[vdW-DF-cx] La2AgAl7 (space group P4mm), neutral Al vacancy (site 4 of 5), 40-atom cell, from the pure elements (remark: doubtful: it includes the strain energy of another functional's geometry): E_form = 1.0 eV
[r2SCAN meta-GGA] beta-KSiH3, V_Si^{0} defect, 40-atom cell, chemical potentials of the pure elements: E_form = 1.1 eV
[r2SCAN meta-GGA] NbRuFePt (space group Pmmm), neutral Ru-on-Nb antisite, 32-atom cell, from the pure elements: E_form = 2.1 eV
[HSE06+D3(BJ)] AlAsSe3 (space group C2/m), neutral Al-on-As antisite, 30-atom cell, from the pure elements (remark: doubtful: it includes the strain energy of another functional's geometry): E_form = -1.6 eV
[DFT (PBEsol)] K2BaCuN6O12 (space group Fmmm), Ba_K^{0} defect, 44-atom cell, chemical potentials of the pure elements: E_form = -2.1 eV
[PET-MAD-S 1.6 (machine-learned potential)] Nb13Au3 (space group Pmmm), C_i^{0} defect, 32-atom cell, Nb-rich growth conditions: E_form = -0.1 eV
[MS-B86bl] Pt2Cu2Al (space group R-3m), V_Al^{0} defect, 35-atom cell, chemical potentials of the pure elements (remark: doubtful: it includes the strain energy of another functional's geometry): E_form = 1.1 eV
[DFT (PBEsol)] AuAgCuIn (space group P3m1), V_Ag^{0} defect, 36-atom cell, chemical potentials of the pure elements: E_form = 0.8 eV
[DFT (PBEsol)] AuInSn (space group Cm), neutral Sn interstitial, 36-atom cell, from the pure elements: E_form = 1.4 eV
[r2SCAN meta-GGA] Mn6BGe2 (space group P31m), Mn_Ge^{0} defect, 27-atom cell, chemical potentials of the pure elements: E_form = 2.1 eV
[vdW-DF2] Sc2In3GaN6 (space group C2/m), neutral In-on-Sc antisite, 36-atom cell, from the pure elements (remark: doubtful: it includes the strain energy of another functional's geometry): E_form = 5.4 eV
[MS-B86bl] Hf2Zr2MoC5 (space group R3m), V_C^{0} defect (site 4 of 5), 30-atom cell, chemical potentials of the pure elements (remark: doubtful: it includes the strain energy of another functional's geometry): E_form = -0.7 eV
[DFT (PBEsol)] NaLuPd6O8 (space group Pm-3), Pd_i^{0} defect, 32-atom cell, chemical potentials of the pure elements: E_form = 4.3 eV
[PET-OMAD-S (machine-learned potential)] Ti3Pt4Si4 (space group C2/m), Pt_Ti^{0} defect (13-fold site), 33-atom cell, chemical potentials of the pure elements: E_form = 1.5 eV
[DFT (PBEsol)] In4GaAs3Sb2 (space group Cm), neutral As vacancy (site 3 of 3), 30-atom cell, from the pure elements: E_form = 2.3 eV
[OFR2] Sr2PdCu3Sn4 (space group P-4m2), Pd_Sn^{0} defect (site 2 of 3), 30-atom cell, chemical potentials of the pure elements (remark: doubtful: it includes the strain energy of another functional's geometry): E_form = 0.2 eV
[MACE-MPA-0 (machine-learned potential)] Hf3AuN (space group Pm-3m), V_Au^{0} defect, 40-atom cell, chemical potentials of the pure elements: E_form = 4.0 eV
[HSE06 hybrid DFT] Ag4BiSb (space group F-43m), neutral N interstitial, 24-atom cell, from the pure elements (remark: doubtful: it includes the strain energy of another functional's geometry): E_form = 2.6 eV
[BEEF-vdW] InGa6P5As2 (space group R3m), V_Ga^{0} defect (site 1 of 6), 42-atom cell, chemical potentials of the pure elements (remark: doubtful: it includes the strain energy of another functional's geometry): E_form = 4.0 eV
[DFT (PBEsol)] Sc2CuGa2 (space group P4/mbm), V_Cu^{0} defect, 30-atom cell, chemical potentials of the pure elements: E_form = 1.6 eV
[SevenNet-0 (machine-learned potential)] Zr3GaO (space group Cmcm), V_O^{0} defect, 30-atom cell, chemical potentials of the pure elements: E_form = 5.9 eV
[r2SCAN meta-GGA] Ga3P2As (space group Pmn21), P_i^{0} defect, 24-atom cell, chemical potentials of the pure elements: E_form = 3.7 eV
[r2SCAN meta-GGA] RuNiAl12 (space group Amm2), Ru_i^{0} defect, 28-atom cell, chemical potentials of the pure elements: E_form = -0.5 eV
[HSE06+D3(BJ)] As2Te5 (space group C2/m), V_As^{0} defect, 35-atom cell, As-rich growth conditions (remark: doubtful: it includes the strain energy of another functional's geometry): E_form = 1.6 eV